Simulation summary

When a pair made of a gallium-site vacancy and a silicon substitutional on gallium in GaAs (charge -1, spin 1/2, about C1 symmetry, nucleus: As with 3 Ga at 2.42 to 2.46 Å, 3.6 Å from the atom with the most spin) is calculated with PBEsol on HSE06 geometries, the ⁷⁵As nuclear quadrupole coupling constant is -38.1 MHz and the ∫(ρ↑ − ρ↓) dV over the atom's Voronoi cell is 0.094 electrons.